Mo2S2SeTe (C2/m), sheet, 1 layer by HSE06+D3 => calculated smallest direct gap 2.026 eV